Computed values

With r²SCAN+rVV10, we obtain for a 3-atom Pd cluster on bare C54 TiSi2, (001) face (lowest form found, including any reaction with the surface) (remark: may include a change of the surface itself; it reacts with the surface, and a lower structure may well be missing; the thin slab distorts; the surface is metastable, as it has a lower form) a shortest Pd-Pd distance in the cluster of 2.99 Å, a shortest interatomic distance to Si in the surface of 2.28 Å, a Bader net charge on the supported cluster (positive = electron-deficient) of -2.51 e, a net Hirshfeld spin moment of the cluster of 0.0 μ_B and a cluster–support adhesion energy, E_adh (gas-phase cluster fixed in the adsorbed geometry as reference, positive for binding) of 14.12 eV. With r²SCAN+rVV10, we obtain for Pd ad-cluster of 3 atoms on Ag(111) (lowest flat-lying form) a shortest Pd-Pd distance in the cluster of 2.71 Å, a shortest interatomic distance to Ag in the surface of 2.68 Å, a Bader net charge on the supported cluster (positive = electron-deficient) of -0.40 e, a net Hirshfeld spin moment of the cluster of 0.0 μ_B and a cluster–support adhesion energy, E_adh (gas-phase cluster fixed in the adsorbed geometry as reference, positive for binding) of 6.59 eV.